Computed values

## AlB5N6 [R3]
DFT-r2SCAN results
Debye characteristic temperature from elastic data: 1574 K

## Cs2BaMg2S4 [C2/m]
DFT-PBEsol results
Debye characteristic temperature from elastic data: 206.3 K

## SrZrAs2O8 [C2/m]
DFT-HSE06 results
Debye characteristic temperature from elastic data: 393.3 K

## Cs2ZnGeCl6 [Fm-3m]
DFT-PBEsol results
Debye characteristic temperature from elastic data: 236.1 K

## W2RuPt3Ni2 [Fmmm]
PET-OMat-S (machine-learned potential) results
Debye characteristic temperature from elastic data: 334.4 K

## Pd4Ag3Au [R-3m]
EAM (force field) results
Debye characteristic temperature from elastic data: 240.0 K

## BaSrTa4O12 [P2/m]
MACE-MPA-0 (machine-learned potential) results
Debye characteristic temperature from elastic data: 399.1 K

## AgAuSn [F-43m]
DFT-PBEsol results
Debye characteristic temperature from elastic data: 96.63 K

## SrZrRh2 [P4/mmm]
DFT-PBEsol results
Debye characteristic temperature from elastic data: 271.9 K

## MgCd2SSe2 [Cmc2_1]
DFT-PBEsol results
Debye characteristic temperature from elastic data: 206.8 K

## FrLaS2 [P6_3/mmc]
DFT-PBEsol results
Debye characteristic temperature from elastic data: 201.9 K

## Pd2InAl [P4/mmm]
DFT-HSE06 results
Debye characteristic temperature from elastic data: 303.8 K